crystal	symmetry	case	functional	remark	result
TiRhAs	F-43m	conduction electrons	r2SCAN+SOC	The undoped crystal's own electrons and holes change the coefficient by 10 μV/K or more up to 10¹⁸ per cm³ at 900 K, and the second set's often at heavier doping and lower temperature too. Those values hang on the gap, and on giving electrons and holes the same relaxation time. r2SCAN usually makes a gap too narrow. HSE06 gives these bands a gap of 1.59 eV	thermopower at 300 K for a doping level of 1e+18 cm⁻³ -537 μV/K; thermopower at 300 K for a doping level of 1e+19 cm⁻³ -340 μV/K; thermopower at 300 K for a doping level of 1e+20 cm⁻³ -159 μV/K; thermopower at 300 K for a doping level of 1e+21 cm⁻³ -66 μV/K
NiW3(PO4)6	P1	-	HSE06	-	electronic dielectric constant 3.48; real part of the refractive index 1.86; optical birefringence 0.066; normal-incidence reflectivity from ε∞ 0.091; electronic part of the polarisability (αel) 50.0 Å³ per formula unit
Li2CrO4	R-3	hole-type charge carriers	r2SCAN+SOC	The holes are so heavy that they may hop rather than move in bands, which the calculation assumes	thermopower at 900 K for a doping level of 1e+18 cm⁻³ 858 μV/K; thermopower at 900 K for a doping level of 1e+19 cm⁻³ 660 μV/K; thermopower at 900 K for a doping level of 1e+20 cm⁻³ 461 μV/K; thermopower at 900 K for a doping level of 1e+21 cm⁻³ 262 μV/K
InGeS3	P-31m	-	r2SCAN+rVV10	-	vibrational Helmholtz energy A_vib at 50 K 39 meV/atom; vibrational Helmholtz energy A_vib at 100 K 36 meV/atom; vibrational Helmholtz energy A_vib at 200 K 20 meV/atom; vibrational Helmholtz energy A_vib at 298 K -7 meV/atom; vibrational Helmholtz energy A_vib at 600 K -128 meV/atom; vibrational Helmholtz energy A_vib at 1000 K -348 meV/atom
Sr2MgSbAs	Cmc21	-	r2SCAN+rVV10	-	E_f -1.20 eV atom⁻¹
SrTa4O11	P6322	-	r2SCAN	-	thermal expansion coefficient along the a axis at 300 K 8.0 ×10⁻⁶ K⁻¹; αb (300 K) 8.0 ×10⁻⁶ K⁻¹; axial thermal expansivity αc at 300 K -1.7 ×10⁻⁶ K⁻¹
Cd2Sn2SbAs3	C2	T = 300 K	r2SCAN+rVV10	-	a-axis κph within one 100 nm crystallite 2.3 W/(m·K); grain-interior phonon thermal conductivity parallel to b at 100 nm grain size 2.4 W/(m·K); intragranular κ_lat along the c axis (grain size 100 nm) 2.6 W/(m·K)
BaCuCrTe3	P21/m	T = 300 K	r2SCAN+rVV10	-	median velocity of phonons carrying heat along the worst-conducting direction 1.2 km s⁻¹; median relaxation time τ of the heat carriers in the most thermally resistive direction 17 ps
C15 GdFe2	Fd-3m	-	PBEsol	-	plasma frequency of the majority-spin carriers 2.6 eV; majority-spin density of states at the Fermi level 0.42 per eV per atom; λ (majority spin) 0.36; transport EPC parameter in the majority spin channel 0.36; ħω_p (minority spin) 2.6 eV; density of states at the Fermi energy in the minority spin channel 0.51 per eV per atom
pyrochlore Y2Pt2O7	-	-	HSE06	-	electronic dielectric constant 5.70; real part of the refractive index 2.39; optical birefringence 0.000; normal-incidence reflectivity from ε∞ 0.168; electronic part of the polarisability (αel) 19.2 Å³ per formula unit
AlTeS3	P21/c	T = 300 K	r2SCAN+rVV10	-	lattice heat conductivity 1.1 W/(m·K); phonon thermal conductivity of the isotopically pure crystal 1.1 W/(m·K); κ_lat (grain size 100 nm) 0.92 W/(m·K); lattice component of thermal diffusivity 0.73 mm²/s; CV/V 1.46 MJ/(m³ K); heat-capacity-weighted phonon–phonon linewidth in per cent of frequency 2.1
ZnPtTeO6	P-31c	-	r2SCAN	-	frequency ω of the strongest infrared-active mode 532 1/cm; integrated intensity of the strongest infrared absorption band 3046 km/mol; total infrared intensity 4957 km/mol; largest ωLO among the polar modes 688 1/cm
Se2O5	P21/c	hole-type charge carriers	r2SCAN+SOC	-	thermopower at 900 K for a doping level of 1e+18 cm⁻³ 786 μV/K; thermopower at 900 K for a doping level of 1e+19 cm⁻³ 588 μV/K; thermopower at 900 K for a doping level of 1e+20 cm⁻³ 390 μV/K; thermopower at 900 K for a doping level of 1e+21 cm⁻³ 197 μV/K
Sr4Mn3O8Cl2	I4/mmm	-	r2SCAN+U	without LO-TO splitting	highest Γ-point phonon frequency 625 1/cm
BaSi2As2	P42mc	-	r2SCAN	-	hole Fröhlich coupling constant 0.46; Fröhlich α for electrons 0.76
MoTe2	P-6m2	-	HSE06+SOC	-	intrinsic Seebeck coefficient at 600 K -264 μV/K; intrinsic Seebeck coefficient at 900 K -176 μV/K